Calculated properties

[DFT (r2SCAN)] D0a NbNi3(001), 13.5 Å thick film: average nearest-neighbor distance = 2.476 Å, height difference between the highest and lowest nuclei in the film = 11.82 Å, minimum interatomic distance = 2.425 Å
[DFT (r2SCAN)] Cu2HgGeSTe3(010) [Cm, no. 8], 4.2 Å thick film: average nearest-neighbor distance = 2.394 Å, height difference between the highest and lowest nuclei in the film = 4.289 Å, minimum interatomic distance = 2.212 Å